DFT results

ordered Ge0.5Si0.5O2 (010) (space group P2_1/c), 8.7 Å film; GGA-PBEsol (remark: doubtful: it includes the strain energy of another functional's geometry); surface energy γ 1.21 J m⁻²
PdAu3 (100) (space group I4/mmm), 8.1 Å film; EAM (force field); surface energy γ 1.17 J m⁻²
ZnTe (space group I-4m2), Cl substituting for Te, under +1.2% of biaxial strain in the (001) plane, 25% Cl; GGA-PBEsol (remark: doubtful); total magnetic moment per cell 0.000 Bohr magnetons; largest atomic spin magnetic moment 0.000 Bohr magnetons
inverse Heusler Mn2RuSi (110) (space group F-43m), 4.0 Å film; GGA-PBEsol; electronic density of states near the Fermi level (within about 0.2 eV) 1.187 states/eV per atom; spin polarization near the Fermi level -7.99 %; largest atomic spin magnetic moment 3.213 Bohr magnetons
lithium calcium silicate (100) (space group I-42m), 5.0 Å film; GGA-PBEsol; ionization potential 6.64 eV
In2GaN3 (space group P3m1), point defect Zn_In (site 1 of 2), 1 in 8; HSE (remark: doubtful); total magnetic moment per cell 0.000 Bohr magnetons; largest atomic spin magnetic moment 0.000 Bohr magnetons
ordered LaAl0.5Ga0.5O3 (space group R-3); PBE+D3(BJ) (remark: doubtful: it includes the strain energy of another functional's geometry); mixing energy relative to LaGaO3 and LaAlO3 in the R-3c structure 4.325 meV per atom
Ag6ZnSi (space group Pmm2); r²SCAN; electronic density of states near the Fermi level (within about 0.4 eV) 0.256 states/eV per atom
dinickel boride (101) (space group I4/mcm), 8.1 Å film; PBE+rVV10L; E_vac − EF 4.92 eV
L12 Pt3Mn (space group Pm-3m), (111) surface, 11.3 Å film; WC (remark: doubtful: it includes the strain energy of another functional's geometry); surface energy γ 1.98 J m⁻²
GeSSe (space group P3m1); PBEsol+D3(BJ); average volume per atom 19.5 Å3/atom
ordered Cd0.25Hg0.25Zn0.5S (010) (space group Cm), 7.9 Å film; HSE06@PBE; ionization potential 6.71 eV
ordered ZnTe0.5S0.5 (space group P-4m2); rSCAN; mixing energy relative to ZnTe and ZnS in the F-43m structure 69.07 meV per atom
RhCo (11-20) (space group P-6m2), 6.6 Å film; GGA-PBE; electronic density of states near the Fermi level (within about 0.2 eV) 1.322 states/eV per atom; spin polarization near the Fermi level -41.80 %; largest atomic spin magnetic moment 2.056 Bohr magnetons
Ge2MnTe4 (space group R3m), two-dimensional crystal, 2 layers; rev-vdW-DF2 (remark: doubtful); E_vac − EF 4.90 eV
lithium tungstate (space group Fd-3m), vanadium incorporated on the W sublattice, 1 in 4; PBE+U; total magnetic moment per cell 1 Bohr magnetons; largest atomic spin magnetic moment 0.214 Bohr magnetons